Computed values

F-bearing a-HfO2 + 5.0 HF(ads)/nm² in a rearranged geometry, 1.20 nm^2 surface supercell; r2SCAN+rVV10 (remark: a rebuilt layer, which a real surface needn't reach; from a provisional projection; one patch of a glass that a learned potential made); mean F-Hf ICOHP (added F bonded to 1 Hf) -7.02 eV; mean F-Hf bond order ICOBI (added F bonded to 1 Hf) 0.81
cubic Y2O3, complex of a F-on-O substitution and a N-on-O substitution, charge -1, spin 1/2, about C1 symmetry, nucleus: O with 4 Y at 2.21 to 2.30 Å, 4.56 Å from the atom with the most spin; HSE (remark: this charge is never the stable one); isotropic ¹⁷O hyperfine coupling a -15.8 MHz; axial ¹⁷O hyperfine coupling b (A∥ = a + 2b) -3.53 MHz; net spin on the atom (in its Voronoi cell) 0.068 electrons; net s spin on the atom (in its PAW sphere) 0.002 electrons; net p spin on the atom (in its PAW sphere) 0.014 electrons
single Cr atom adsorbed at a close-packed step of Cu(100); transition-state theory on r2SCAN+rVV10 (remark: this method missed its lab check on barriers); rate per path of hopping along the step's foot (25 °C) 2.1e+08 s⁻¹; rate per path of hopping along the step's foot (100 °C) 1.4e+09 s⁻¹; rate per path of hopping along the step's foot (250 °C) 1.3e+10 s⁻¹; rate per path of hopping along the step's foot (400 °C) 4.3e+10 s⁻¹
bare Al(111), C atom (bonded to H, 2 C and Zr; one of 5 alike) of intact adsorbed ZrCp(NMe2)3, coverage 0.91 per nm²; PBEsol ΔSCF on r2SCAN+rVV10 geometries (remark: its lab check passed, but had no case like this; partly dissociated, with a bond stretched by over 18%); core-level C 1s binding energy (from the Fermi level, calibrated to one measured line) 285.11 eV
oxygen vacancy near the a-HfO2/a-SiO2 interface, 0.8 Å into the a-SiO2 from interface 1; HISS (remark: one site in one model; a metastable level in HSE06; a lower state of another sort isn't counted; the same calculation in HSE06 missed its lab check); transition level above valence band of amorphous HfO2 (-1/-2) 5.27 eV
luzonite Ga3AlAs4, Ca-on-Al substitution, atomically ordered alloy; HSE; distance from the Ca atom to its nearest neighbour, As (charge 0) 2.75 Å; displacement of the Ca atom from the lattice site (charge 0) 0.40 Å; distance from the Ca atom to its nearest neighbour, As (charge -1) 2.72 Å; displacement of the Ca atom from the lattice site (charge -1) 0.04 Å
unmodified RuO2 (110) surface, ordered monolayer of the amine C8H19N (R-NH2 → RNH2*, R = octyl), 5.1 molecules/nm², 2 per cell; rev-vdW-DF2 (remark: this kind of calculation missed its lab check; r2SCAN+rVV10's magnetism here may be an artefact; such tilts were far too large; without spin, though the layer may be magnetic); mean tilt of the tails from the surface normal 19.5 degrees
polar orthorhombic (Pca21) HfO2 with C on 3.12% of the anion sites and compensating vacancies on 3.12% of the O sites, unstrained Hf32C2O60 supercell; GGA-PBEsol (remark: not checked against measurements); mean optical permittivity 5.88
(101) face of alpha-cristobalite SiO2 carrying 4.9 hydroxyls per square nanometre as single silanols, Cl atom (in ClHO2V; bonded to V) of the adsorbed product of the step O-VOCl2* + H2O → O-VOCl(OH)* + HCl (earlier: VOCl3 binds at O-H and loses Cl as HCl), θ = 0.61 nm⁻²; HSE06 ΔSCF on r2SCAN+rVV10 geometries (remark: its lab check passed, but had no case like this; the product may have lower forms); core-level Cl 2p3/2 binding energy (from the vacuum level of the adsorbate-free surface, calibrated to one measured line) 205.18 eV
titanium silicide (TiSi2) [Fddd], mode I cleavage on (111), C54 phase, b < a < c, cleaved at the 0.93 Å interlayer spacing, both surfaces Si-terminated; r²SCAN (remark: r2SCAN probably overstates the clean faces' magnetism); largest atomic magnetic moment (at a rigid opening of 2.6 Å) 0.20 μB; largest atomic magnetic moment (at a rigid opening of 3.6 Å) 0.27 μB; largest atomic magnetic moment (rigidly separated, far apart) 0.30 μB
zinc-blende ZnS, Mo at an interstitial site; DD-RSH-CAM; distance from the Mo atom to its nearest neighbour, S (charge +3) 2.57 Å; distance from the Mo atom to its nearest neighbour, Zn (charge +2) 2.57 Å; distance from the Mo atom to its nearest neighbour, Zn (charge +1) 2.54 Å; distance from the Mo atom to its nearest neighbour, Zn (charge 0) 2.52 Å
amorphous In-Zn-O with In:Zn = 1:2, O atom (bonded to 2 In and 2 Zn; 3.37 Å from the defect) at interstitial H (charge +1; as a hydroxyl; nearest metals Zn at 2.5 Å, In at 2.6 Å, Zn at 2.6 Å, Zn at 2.6 Å and In at 3.0 Å); HSE06 on r2SCAN geometries (remark: such values missed their lab check; a learned potential made the glass; includes a lasting rearrangement of the glass); quadrupole coupling C_Q of ¹⁷O -2.22 MHz
additional nickel atom in the amorphous MgSiO3 matrix, total charge +1, E_F halfway between the band edges, sample mean over cells with the metal at each cell's lowest-energy site; r²SCAN (remark: not checked against measurements; a learned potential made the glass; the glass settled further in some cells); solution energy (against bulk Ni) 1.29 eV; solution energy (against a free Ni atom) -3.30 eV
bare InN(0001)-2×2 surface with In adatoms, neutral Y atom on In's site, periodic surface cell, 1.30 nm²; r2SCAN+rVV10; Bader charge of the Y atom (in an adatom's place) 1.46 e; Bader charge of the Y atom (in the top atomic layer (a site that bears an adatom)) 1.93 e; Bader charge of the Y atom (in the top atomic layer (a threefold site)) 1.98 e; Bader charge of the Y atom (in the third atomic layer) 2.00 e
reaction Rh(C2H4)2(Cp)* → Rh(C2H4)2* + (Cp)* on Rh(111) precovered with 1.3 (Cp) per nm², cell cross-section 1.57 nm^2; harmonic transition-state theory on RPBE//rev-vdW-DF2 (remark: the path may rise further; any barrier to entering the layer is left out; only an estimate, as no saddle converged; may be too fast, as any rise to the separated fragments isn't counted); log10 of the reaction probability per collision from the gas (300 °C, if the layer doesn't block it) -13.7
[Fe(C2H3O2)(OH)(H2O)4] in water, octahedral, quintet, ligand bound by 1 carboxyl O; ligand, in any protonation state: acetate; B3LYP-D4/C-PCM with no outer waters; O-H bond length of the most positive H 0.970 Å; zero-point energy 414.9 kJ/mol; coordination number of Fe 6
ScCl2(H2O)-NHSc(OH)2(H2O) + H2O2(aq) Sc-N bond-cleavage step without O-O scission, on a cluster model of ScN, 3 extra explicit H2O, [etchant] = 1 M, incoming ligand coordinates to the metal first; r2SCAN-D4/SMD//B3LYP-D4 (remark: this method missed its lab check; rough, as its top isn't a saddle; the metal has fewer neighbors than in many solids, so may react far more easily than its film; the metal may hold too few waters; ωB97M-V's barriers on metals are below measured ones; forms with a further bridge, which can be much lower, were left out); Gibbs energy barrier at 25 °C (largest rise from the reactants or any minimum reached first) 53.3 kJ/mol; log10 of the Eyring rate per bond in s⁻¹ (25 °C, 1 mol/L of etchant) 3.5
baddeleyite (ZrO2), complex of a Si-on-Zr substitution and an O vacancy, charge +1, spin 1/2, on the O site with 3 Zr at a mean 2.09 Å, about C1 symmetry, nucleus: Zr with 6 O at 2.04 to 2.35 Å, 3.82 Å from the atom with the most spin; DD-PBE0 on HSE06 geometries (remark: hardly checked against measurements for such a metal; this charge is never the stable one; much of the isotropic part may be the PAW potential's error; the isotropic part is numerically unsure by about 3 MHz; the orbital term is left out, and may be large; the isotropic part lacks core polarization); isotropic ⁹¹Zr hyperfine coupling a -122 MHz
rhombohedral BaTiO3, Er-on-Ti substitution, μ_i = μ_i(pure element) for every species; HSE (remark: a hybrid suits this metal reservoir poorly; the guest's 4f shell is frozen; not checked against measurements); formation energy with Fermi level in mid gap 0.81 eV; most stable charge with Fermi level in mid gap -1 e; formation energy with Fermi level at valence band top (charge +1) 1.41 eV; formation energy with Fermi level at valence band top (charge -1) 2.89 eV
short-circuited metal-insulator-metal stack (metal: W(110), insulator: wurtzite Al0.67Sc0.33N(0001)), 8 cation planes thick, ordered alloy with zigzag chains of the rarer cation, bcc W strained to fit the film, abrupt single-domain model, with 1 N added for each outermost cation at its top interface, polarized away from the top interface; PBEsol with a finer k-mesh on r2SCAN+rVV10 geometries (remark: not checked against measurements; an electrode reconstructed; includes any change in the interface's reconstruction); energy change from the stoichiometric interface (relative to N2 at 0 K, uncorrected) -0.47 eV per N added
reaction cyclo[CCH2CH2CHCHCH2CH2CH]* → cyclo[CCH2CHCHCHCH2CH2CH]* + H* on Al/Cu-terminated θ-CuAl2(101); harmonic transition-state theory on optB88-vdW//rev-vdW-DF2 (remark: the same calculation in rev-vdW-DF2 missed its lab check on barriers); log10 of the forward rate constant in s⁻¹ (200 °C) 3.3; log10 of the forward rate constant in s⁻¹ (300 °C) 4.8; log10 of the forward rate constant in s⁻¹ (400 °C) 5.9; log10 of the backward rate constant in s⁻¹ (300 °C, per site at unit coverages) 5.4
a-InGaZnO (In:Ga:Zn = 3:2:1), Ga atom (bonded to 6 O; 3.90 Å from the defect) at an O vacancy holding one H (charge -1; as H on metal; the missing O was bonded to 1 In, 2 Ga and 1 Zn; nearest metals Ga at 1.8 Å, In at 1.9 Å, Ga at 2.3 Å, Zn at 2.3 Å and Ga at 3.5 Å); HSE06 on r2SCAN geometries (remark: such values missed their lab check; a learned potential made the glass; metals trap two of the electrons, and in HSE06 such forms are almost never as stable as charge +1); quadrupole coupling C_Q of ⁷¹Ga 16.8 MHz
a-InGaZnO (In:Ga:Zn = 10:1:1), O atom (bonded to 1 In and 3 Zn at 1.92 to 2.30 Å), pristine structure from quench run 5; r²SCAN (remark: such values missed their lab check; a learned potential made the glass); quadrupole coupling C_Q of ¹⁷O -2.08 MHz; field-gradient asymmetry η 0.52
amorphous Ga-Zn-O with Ga:Zn = 1:1, Ga atom (bonded to 4 O; 1.63 Å from the defect) at an O vacancy (charge +2; the missing O was bonded to 2 Ga and 1 Zn; nearest metals Ga at 1.6 Å, Ga at 2.0 Å, Zn at 2.0 Å, Zn at 3.0 Å and Zn at 3.4 Å); r²SCAN (remark: not checked against measurements; a learned potential made the glass; includes a lasting rearrangement of the glass; without the cell's charged background, about 0.2 eV higher per unit of positive charge; with the core hole its sign may differ); initial-state Ga 1s binding-energy shift (relative to its element's mean in the defect-free film) -0.14 eV; initial-state Ga 1s binding-energy shift (relative to the same atom without the defect) -0.33 eV
gaseous Zn(iPr-amd)(C2H5), 10 Pa in 100 Pa of N2, iPr-amd: N,N'-diisopropylacetamidinate; unimolecular rate theory on PBE0-D3(BJ) (remark: the same calculation in ωB97M-V missed its lab check on main-group rates; faster routes may be missing); log10 of the total one-step unimolecular decomposition rate in s⁻¹ (400 °C) -1.4
monoclinic Ga2O3, complex of a Fe-on-Ga substitution and a Si-on-Ga substitution, charge +1, spin 5/2, on the Ga site with 4 O at a mean 1.84 Å and the Ga site with 6 O at a mean 2.00 Å, about Cs symmetry, nucleus: Fe with 6 O at 1.95 to 2.12 Å, part of the defect and with the most spin; PBEsol on HSE06 geometries (remark: transition-metal guests' couplings missed their lab check; the orbital term is left out, and may be large); isotropic ⁵⁷Fe hyperfine coupling a -16.4 MHz; axial ⁵⁷Fe hyperfine coupling b (A∥ = a + 2b) -0.01 MHz
first transition state in the aqueous cleavage of the Si-Si bond of Si(OH)-Si at a corner of a ten-atom cage cut from silicon and capped with H, as on a (111) face (a cluster model of silicon) by HF2⁻ with NH4⁺, 3 further explicit waters, etchant at 1 mol/L, its parts already together, associative path; at this point: Si-F forms; ωB97M-V/SMD//B3LYP-D4; Si-Si Wiberg bond order (bond to the leaving group) 0.94; intrinsic atomic orbital charge on the central Si 0.67 e; intrinsic atomic orbital charge on the leaving Si 0.21 e; Si-F Wiberg bond order (forming bond) 0.17
4H-SiC, complex of antisite Si on the C sublattice and O at an interstitial site, quasi-cubic C site, spin moment 1 μB in charge state +1 and 0 μB in charge state 0; HSE (remark: one charge is never the lowest (negative U); such values missed their lab check); relaxation energy (charge +1, from the geometry of charge 0) 0.67 eV; Huang Rhys factor (charge +1, from the geometry of charge 0) 19; effective phonon energy (charge +1, along the +1/0 configuration coordinate) 32 meV; relaxation energy (charge 0, from the geometry of charge +1) 0.88 eV; Huang Rhys factor (charge 0, from the geometry of charge +1) 20; effective phonon energy (charge 0, along the +1/0 configuration coordinate) 41 meV
clean TiN(100) slab, surface Ti atom (bonded to 5 N, and to Cl of the adsorbate; level with the adsorbate-free surface's top heavy atom; one of 4 alike) beside the adsorbed product of the step TaCl5 → TaCl4* + Cl*, θ = 0.86 nm⁻²; PBEsol ΔSCF on r2SCAN+rVV10 geometries (remark: its lab check passed, but had no case like this; its calibration, in a metal, may not carry over; the product may have lower forms); core-level Ti 2p3/2 binding energy (from the Fermi level, calibrated to one measured line) 454.82 eV
α-Al2O3 [R-3c], complex of a Cl-on-O substitution and a Ga-on-Al substitution, most stable geometry for each charge state; DD-r2SCAN (remark: not checked against measurements); transition level above valence band (+2/+1) 0.94 eV; pressure coefficient of the transition level's height above the valence band (+2/+1) -17 meV/GPa; pressure coefficient of the transition level's depth below the conduction band (+2/+1) 67 meV/GPa
a-InGaZnO4 (low density, 5.53 g/cc), O atom (neighbours Zn at 1.94 Å (which has 4 O), Zn at 1.97 Å (2 O), Ga at 1.97 Å (4 O), In at 2.15 Å (5 O); 3.28 Å from the defect) at an O vacancy holding one H (charge 0; as H on metal; the missing O was bonded to 1 In and 2 Zn; nearest metals Zn at 1.5 Å, Zn at 2.2 Å, In at 2.3 Å, Ga at 3.0 Å and Zn at 3.4 Å); HSE06 on r2SCAN geometries (remark: a learned potential made the glass; it may ionize in a larger cell; this form is never the stable one in HSE06); net s spin on the atom (in its PAW sphere) 0.004 electrons; net p spin on the atom (in its PAW sphere) 0.031 electrons
gas-phase reaction Al(C2H5)2F + HF → Al(C2H5)F2 + C2H6; r2SCAN-D4//ωB97X-D3(BJ) (remark: the same calculation in ωB97M-V missed its lab check on activation energies); activation enthalpy at 298 K (from separated reactants, singlet path) -40.2 kJ/mol